Computed values

Formula	Space group	Case	Method	Largest local magnetic moment (spin contribution) [μB]
tetragonal Ba₃CrO₅	I4/mcm, no. 140	-	PBE+U	1.940
monoclinic Li₆V₂CrF₁₈	C2/m, no. 12	-	PBE+U	2.000
monoclinic Ba₂Hg₃Ni₇O₁₄	C2/m, no. 12	-	PBE+U	1.290
TiBiSc2O6	R32	at 4 GPa	DFT-PBE	0.278